Computed values

At the DFT-r2SCAN level, triclinic Cu5MgO8 (space group P-1) shows a formation enthalpy of -0.97 eV/atom. At the r2SCAN+U level, monoclinic CoGa2O5 (space group C2/m) shows a formation enthalpy of -1.64 eV/atom. At the r2SCAN+U level, monoclinic Ga2Cr2VO8 (space group C2/m) shows a formation enthalpy of -2.33 eV/atom. According to DFT-r2SCAN, monoclinic Ag2AlBO4 (space group P2_1/c) has a formation enthalpy of -1.86 eV/atom.